First-principles data

Task: estimate the BEEF-vdW, on RPBE's structures result for the (100) face of orthorhombic TaV3C (Pnma, No. 62).
Answer: energy of adsorption E_ad of hydrogen at the BEEF-vdW level -1.15 eV

Task: estimate the r²SCAN result for the (114) face of tetragonal Ti4VGa3 (I4/mmm, No. 139).
Answer: E_vac − E_F 4.53 eV

Q: What does r²SCAN give for BaTa2O6 (Pbam)?
A: The largest principal effective mass of holes is 6.69 m_e, the energy separation to the next band at the valence band maximum is 0.22 eV, the minimum splitting between the top two valence bands near the VBM is 0.00 eV and the energy separation between the VBM and the opposite-spin valence band edge is 0.00 eV.

Task: estimate the r²SCAN result for orthorhombic LaSnH (Cmcm, No. 63).
Answer: net magnetization 0.00 Bohr magnetons per atom

Q: What does r²SCAN give for KCu2NbSe4 (Ama2)?
A: The bulk elastic modulus is 23 GPa.

Q: What does r²SCAN give for a neutral O vacancy defect in rhombohedral CdNi2TeO6 (R3, No. 146) (O-rich)?
A: The defect formation enthalpy ΔH_f is 2.86 eV.

Task: estimate the r²SCAN result for the (110) surface of NiZnSn (F-43m) (no spin).
Answer: E_vac − E_F 4.51 eV

Q: What does HSE06 give for triclinic Mg4GeN4 (P-1, No. 2)?
A: The calculated smallest direct gap is 2.68 eV.